DFT results

Formula & Space group & Theory & Result & experimental value \\
\hline
zircon-type ZrSiO$_4$ & - & DFT-LDA & B$_0$ 236 GPa & bulk modulus 227.98 GPa (zircon, single crystal, 298 K, adiabatic, Hill average from single-crystal elastic constants, ultrasonic pulse) \\
Hf$_2$NbCN$_2$ & P-3m1 & DFT (PBEsol) & minimum optical phonon frequency ω$_{min}$ at the Γ point (imaginary modes negative) 120.0 cm-1 & - \\